First-principles data

| Crystal | System | Method | Expectation value of the total spin-squared operator S² at r = 0.8 Å | Expectation value of the total spin-squared operator S² at r = 0.9 Å | Expectation value of the total spin-squared operator S² at r = 1 Å | Expectation value of the total spin-squared operator S² at r = 1.1 Å | Expectation value of the total spin-squared operator S² at r = 1.2 Å | Expectation value of the total spin-squared operator S² at r = 1.3 Å |
|---|---|---|---|---|---|---|---|---|
| an isolated pair of neutral Li and As atoms | lowest electronic state found, spin-unrestricted | scalar-relativistic r2SCAN | 0.00 | 0.00 | 0.00 | 0.00 | 0.00 | 0.00 |